Simulation summary

zinc-blende ZnS (space group F-43m), interstitial Cr | r²SCAN (remark: a lower state may be missing) | Cr local moment for q = +1 (PAW sphere): 3.62 μB | Cr local moment for q = 0 (PAW sphere): 3.27 μB
YAG (Y₃Al₅O₁₂) (space group Ia3̄d, cubic), interstitial Cr atom | r²SCAN (remark: a lower state may be missing) | Cr local moment for q = +4 (PAW sphere): 1.82 μB | Cr local moment for q = +3 (PAW sphere): 2.56 μB | Cr local moment for q = +2 (PAW sphere): 3.19 μB | Cr local moment for q = +1 (PAW sphere): 3.58 μB
ordered Ga₀.₇₅Al₀.₂₅P (space group P4̄3m, cubic), Cr at the Al position, chemically ordered alloy | r²SCAN | Cr local moment for q = -1 (PAW sphere): 3.12 μB | Cr local moment for q = -2 (PAW sphere): 3.39 μB